Computed values

A Zn atom (bonded to 4 O; 2.81 Å from the defect) at interstitial H (charge -1; as a hydroxyl; nearest metals In at 2.5 Å, Zn at 2.6 Å, In at 2.6 Å, Ga at 2.8 Å and Zn at 2.8 Å) in amorphous InGaZnO4 (cooled at 3 K/ps) was studied in HSE06 on r2SCAN geometries (remark: such values missed their lab check; a learned potential made the glass; it may ionize in a larger cell; metals trap two of the electrons, and in HSE06 such forms are almost never as stable as charge +1), where its quadrupole coupling C_Q of ⁶⁷Zn equals 16.5 MHz.